Simulation summary

- gaseous MoCl3(NEtMe), name: trichloro(ethylmethylamido)molybdenum: ωB97M-V//ωB97X-D3(BJ) (remark: not checked against measurements) vertical ionization energy 8.00 eV, adiabatic ionisation potential (AIP) 7.59 eV, electron affinity (vertical) 1.51 eV, EA (adiabatic) 2.23 eV, vertical detachment energy of the anion 3.16 eV
- amorphous In-Ga-Zn oxide (In:Ga:Zn = 3:2:1), O atom (bonded to 2 In and 1 Ga at 1.86 to 2.11 Å) (the lower in coupling of 2 such), defect-free, quenched sample 2: LAK on r2SCAN geometries (remark: such values missed their lab check; a learned potential made the glass) C_Q(¹⁷O) 4.78 MHz
- wurtzite GaN (space group P63mc), Si on Ga's site next to interstitial H, in its lowest form at each charge: DFT-HSE06 (remark: not checked against measurements) relaxation volume of the defect with charge 0 -2.7 Å3, strain derivative of the formation energy in charge state 0 under tensile biaxial strain in the (001) plane 84 meV/%, minimum ∂E_form/∂ε over orientations, uniaxial tension along [100] with lateral relaxation, charge state 0 11 meV/%, strain derivative of the defect formation energy for uniaxial stress along [100] (tensile strain positive), charge state 0, maximum over defect orientations 37 meV/%
- w-ZnO with 8.33% Y and 4.17% compensating vacancies on the cation sublattice, fully relaxed, single Zn₄₂Y₄O₄₈ SQS: DFT-HSE06 (remark: not checked against measurements) static dielectric constant perpendicular to c at fixed strain 9.89, static relative permittivity ε_r along c at constant strain 12.95
- aqueous half-reaction [MoO2Cl2(OH)]²⁻ + H2O + H⁺ + e⁻ ⇌ [MoCl2(OH)4]²⁻: ωB97M-V/C-PCM//B3LYP-D4 with no outer waters (remark: the same calculation in ωB97M-V/SMD missed its lab check) E°_red (vs. SHE) -0.14 V
- O-covered Ir(111) (0.25 ML, fcc sites, 2×2), Cl atom (in Cl2Si; bonded to Si, and to Ir of the surface) of reacted SiHCl3 (split into Cl2Si (on Ir and O), H (on O) and Cl (on Ir)), adsorbate coverage of 0.98 per nm²: r2SCAN+rVV10 (remark: other products may be lower) Cl-Si bond distance 2.15 Å, adsorbate–surface Cl–Ir bond length 2.52 Å, height h above the top non-H atom of the adsorbate-free slab 1.3 Å
- surface decomposition of NbCl₄* to NbCl₃* + Cl* on the Si termination of NbSi₂(101̄2): rev-vdW-DF2 (remark: this method puts whole depositions too far uphill; the surface itself rearranges) Δ_rE for separately adsorbed species -0.73 eV
- bare m-WO₃(001) with adsorbed SiH₄, undissociated, 0.92 molecules/nm²: rev-vdW-DF2//r2SCAN+rVV10 (remark: not checked against measurements; at best metastable, as a reacted form is lower in r2SCAN+rVV10) adsorption energy E_ads (negative = exothermic) -0.40 eV
- amorphous HfO2 with 6.7 OH per nm², carrying the product of MoOCl4 → MoOCl3* + Cl*, H2 adsorbed, 1.19 nm² cell: transition-state theory on rev-vdW-DF2//r2SCAN+rVV10 (remark: not checked against measurements; one patch of a glass that a learned potential made; the precursor's own reaction is doubtful; the reference surface relaxed to a lower form) lg(k_des/s⁻¹), molecular desorption, T = 150 °C 12.0, lg(k_des/s⁻¹), molecular desorption, T = 250 °C 11.9, lg(k_des/s⁻¹), molecular desorption, T = 350 °C 11.8, lg(k_des/s⁻¹), molecular desorption, T = 450 °C 11.7
- a-InGaZnO (In:Ga:Zn = 2:1:1), O atom (bonded to 1 In, 1 Ga and 2 Zn; 2.70 Å from the defect) at interstitial H (charge -1; as a hydroxyl; nearest metals Zn at 2.1 Å, Zn at 2.3 Å, Ga at 2.3 Å, In at 2.7 Å and In at 3.0 Å): LAK on r2SCAN geometries (remark: such values missed their lab check; a learned potential made the glass; it may ionize in a larger cell; metals trap two of the electrons, and in HSE06 such forms are almost never as stable as charge +1; the sign means little, as η is near 1) C_Q(¹⁷O) 2.66 MHz
- Sb_3 cluster on the clean α-Al₂O₃(0001) surface, most stable configuration found, no reaction with the surface: rev-vdW-DF2 (remark: the same calculation in r2SCAN+rVV10 missed its lab check; the flat form isn't level) cluster binding energy per atom vs. separated adatoms on the surface (positive = bound) 1.26 eV, ΔE for detaching one adatom to infinite separation on the surface 1.66 eV, cluster binding energy per atom with respect to atoms in vacuum (> 0 if bound) 2.49 eV
- clean TiN(100) surface, tetrakis(dimethylamido)hafnium adsorbed on a full inhibitor layer of 3-hexyne (bound by hexyne → C6H9* + ½ H2; 2.8 per nm²), surface cell area 1.78 nm²: transition-state theory on r2SCAN+rVV10 (remark: not checked against measurements; its electronic state is in doubt; with estimated vibrations) lg(k_des/s⁻¹), molecular desorption, T = 150 °C 11.8
- bare (0001)-oriented cobalt surface, ordered monolayer of the amine C8H19N (R-NH2 → RNH2*, R = octyl), 5.44 molecules per square nanometre, with 2 in the computational cell: rev-vdW-DF2 (remark: this kind of calculation missed its lab check; such tilts were far too large) tail tilt ⟨θ⟩ from the surface normal 19 °
- 3C-SiC (space group F4̄3m), calcium at the carbon position, 1E20 defects/cm3, defect charge +3 e, 1 unpaired e⁻, Ca relaxed away from the ideal site, free-carrier scattering not included: PBEsol (partly with r2SCAN force constants) + T-matrix and Boltzmann transport (remark: the same calculation in r2SCAN missed its lab check on dopants that give free carriers; the defect's scattering is probably a little low; leaves out scattering by the defect's spin or reorientation; may not be converged in the phonon mesh; from a small supercell, whose images affect the defect strongly) lattice thermal conductivity at 300 K with a boundary scattering length of 20 nm 24.7 W/mK, lattice thermal conductivity at 300 K with a boundary scattering length of 100 nm 46.5 W/mK, lattice thermal conductivity at 300 K with a boundary scattering length of 1000 nm 70.4 W/mK
- fluorinated β-Ga₂O₃(010) with 11.6 F/nm², reaction Ga(HCOO)3* → Ga vacancy + Ga(HCOO)3(g) at a top Ga atom (originally bonded to 3 F and 2 O), 1.37 nm² supercell: r2SCAN+rVV10 (remark: not checked against measurements; a state may be metastable; the surface is metastable, as it has a lower form) desorption energy of the volatile etch product 5.72 eV
- gaseous TaOF, name: fluorooxotantalum: binary-encounter-Bethe (BEB) theory on Hartree-Fock orbitals with an ωB97M-V threshold (remark: not checked against measurements; Hartree-Fock's electronic state may differ from DFT's; spin-contaminated) rate coefficient for ionization by electron impact (Maxwell–Boltzmann distribution, k_BT_e = 2 eV) 4.2e-16 m³/s, rate coefficient for ionization by electron impact (Maxwell–Boltzmann distribution, k_BT_e = 3 eV) 2.4e-15 m³/s, rate coefficient for ionization by electron impact (Maxwell–Boltzmann distribution, k_BT_e = 5 eV) 1.2e-14 m³/s, rate coefficient for ionization by electron impact (Maxwell–Boltzmann distribution, k_BT_e = 10 eV) 5.2e-14 m³/s